Within DFT-HSE06, As on N's site next to a vacancy of Ga in wurtzite GaN (P63mc) (charge -2, spin 1/2, about Cs symmetry, nucleus: Ga with 4 N at 1.87 to 1.97 Å, 3.38 Å from the atom with the most spin, mean of 2 alike) is found to have a ⁶⁹Ga nuclear quadrupole coupling eQV_zz/h of -25.4 MHz, an electric field gradient asymmetry parameter of 0.06, a spin density integrated over the atom's Voronoi cell of -0.002 electrons, a local s-channel spin population (PAW-sphere projection) of -0.001 electrons, an atomic p spin population ρ<sub>p</sub> (PAW sphere) of -0.002 electrons and a d-projected spin magnetization within the atom's PAW sphere of 0.001 electrons.